Calculated properties

[HSE06] (110) InO₃Ta surface (C2/m, #12), film thickness 12.5 Å: calculated bandgap = 2.39 eV
[PBEsol] LiZnPO4 (I-4), (100) surface, 9.5 Å film: calculated bandgap = 3.91 eV
[PBEsol] (100) Nb₂Si surface (I4/mcm, #140), film thickness 6.1 Å: calculated bandgap = 0.00 eV
[HSE06] (100) AgLuTe₂ surface (P4̄2₁m, #113), film thickness 10.3 Å: calculated bandgap = 1.40 eV
[PBEsol] Ba₄H₄SeTe (Cmmm, #65): calculated bandgap = 1.73 eV
[GAM] (112̄0) InPd₂Sr surface (P6₃/mmc, #194), film thickness 9.2 Å: calculated bandgap = 0.00 eV
[HSE06] Cu2W2O7 (P-1): calculated bandgap = 1.79 eV
[HSE06] (101̄0) AlTi₂ surface (P6̄2m, #189), film thickness 8.7 Å: calculated bandgap = 0.00 eV